Computed values

Within HSE12s, the (110) facet of monoclinic Fe3Ni8 in #12 (thickness t = 9.5 Å) is found to have a work function φ of 3.86 eV.

Within r2SCAN+rVV10, the (11-20) surface of SrAl in R-3m (4.5 Å film) is found to have a work function φ of 2.92 eV.

Within HSE03+SOC, the (100) facet of tetragonal YZrBi in #139 (thickness t = 6.4 Å) is found to have a work function φ of 3.43 eV.

Within r2SCAN+SOC, the (110) facet of tetragonal Mg4AgIn5 in #123 (thickness t = 9.1 Å) is found to have a work function φ of 4.06 eV.

The (110) facet of cubic BaSrPt in #216 (thickness t = 21.0 Å) was studied in DFT-PBEsol, where its work function φ equals 2.52 eV.

A (0001) film of InSn3 (about 11 Å thick, with Ga for the outermost In) was studied in HSE12s+SOC, where its work function φ equals 4.17 eV.

Within r2SCAN+SOC, the (100) surface of MoPt4 in I4/m (12.4 Å film) is found to have a work function φ of 5.26 eV.

Within DFT-PBEsol, the (110) facet of cubic Sr2PdAg in #225 (thickness t = 7.9 Å) is found to have a work function φ of 2.72 eV.